First-principles data

Compound & System & Method & Remark & ¹⁷O QCC (C_Q) [MHz] & Electric-field-gradient (EFG) asymmetry η \\
\hline
underdense amorphous InGaZnO4 of density 5.24 g/cm³ & O atom (bonded to 1 In, 1 Ga and 1 Zn; 3.15 Å from the defect) at interstitial H (charge -1; as H on metal; nearest metals Ga at 1.6 Å, Zn at 1.8 Å, Ga at 3.0 Å, Zn at 3.2 Å and Ga at 3.3 Å) & DFT-r2SCAN & such values missed their lab check; a learned potential made the glass; usually not the lowest form at this charge & -4.62 & 0.67 \\